crystal; space group; case; method; Curie–Weiss temperature ΘCW from exchange parameters fitted to magnetic orderings [K]; experiment
wurtzite CoO; P63mc; transition: Néel; r2SCAN+U fit to orders; -343; CoO (MgO type, Fm-3m): Curie-Weiss temperature -330 K